{"compound": "tetragonal Ti₄Ag", "space_group": "I4/mmm", "method": "EAM (force field)", "C44 [GPa]": 51.08, "largest normal-mode wavenumber at the simulation cell's Brillouin-zone center [cm^-1]": 270.4, "ν_VRH": 0.353, "polycrystalline longitudinal sound velocity [km/s]": 5.037, "isotropic aggregate VS [km/s]": 2.400, "elastic Debye temperature θD [K]": 307.2}